Calculated properties

wurtzite Al0.67Sc0.33N(0001) capacitor with Ru(0001) electrodes under short-circuit boundary conditions, 8 cation planes thick, ordered alloy with zigzag chains of the rarer cation, hcp Ru strained to fit the film, abrupt single-domain model, with 1/3 N removed for each outermost cation at its top interface, polarized away from the top interface by r2SCAN+rVV10 (remark: not checked against measurements; includes any change in the interface's reconstruction) => energy change from the stoichiometric interface (relative to N2 at 0 K, uncorrected) 2.09 eV per N removed